DFT results

WF6 adsorbed on the Mo(110)(2×1)-O surface with O in threefold hollows at 1/2 ML, molecular adsorption, coverage 0.89 nm⁻²
functional: r²SCAN+rVV10
shortest interfacial F-Mo bond, adsorbate F to substrate Mo: 2.17 angstrom
shortest interfacial W-O bond, adsorbate W to substrate O: 1.97 angstrom
largest W-F bond length change upon adsorption: 0.243 angstrom